Computed values

Formula & Symmetry & Case & Functional & Remark & Result \\
\hline
Ti4Ag2LiCu & P4mm & 2 + 2 superlattice & r2SCAN+D3(BJ) & - & formation energy 0.0 eV per atom \\
HfZr$_{3}$C$_{4}$ & Cmmm, No. 65 & - & GGA-PBEsol & - & formation energy -1.0 eV per atom \\
Sn$_{2}$SiGeC$_{4}$ & P$\bar{4}$m2, No. 115 & 1 + 1 superlattice & HSE06@PBE & - & calculated E$_{g}$ 2.0 eV \\
NbMoNi$_{6}$ & Pmm2, No. 25 & 1 + 1 superlattice & SCAN & - & DOS near E$_{F}$ (about ±0.4 eV) 0.669 states/eV per atom \\
paraelectric LiTaO$_{3}$ & - & - & GGA-PBEsol & - & m$_{h}$* (harmonic average over directions) 1.698 m0 \\
CoCl$_{2}$ & - & atomically thin sheet & GGA-PBEsol & - & ionization potential 5.8 eV \\
VCr & Pm$\bar{3}$m, No. 221 & 1 + 1 superlattice & GGA-PBEsol & - & calculated E$_{g}$ 0.0 eV \\
AgCu$_{3}$Ni$_{2}$AlSn & Pmm2, No. 25 & 1 + 1 superlattice & r²SCAN & - & DOS near E$_{F}$ (about ±0.4 eV) 0.446 states/eV per atom \\
NiBr$_{2}$ & - & atomically thin sheet, two layers, turned 180°, Br over a deeper Br & rSCAN & - & ionization potential 6.6 eV \\
Pb2SiGeC4 & P3m1 & 2 + 2 superlattice & GGA-PBE & - & formation energy 0.9 eV per atom \\
As$_{2}$FeGaO$_{6}$ & R3m, No. 160 & - & GGA-PBE & not the ground state & largest single-site spin moment (m$_{max}$) 3.670 μB \\
InS & - & atomically thin sheet, two layers, turned 180°, S over S & HSE06 & - & calculated E$_{g}$ 2.5 eV \\